Simulation summary

Task: estimate the r²SCAN+rVV10 result for ordered LiTe0.5S1.5 in P2_1/c, no. 14.
Answer: cell volume per atom 20.1 Å^3/atom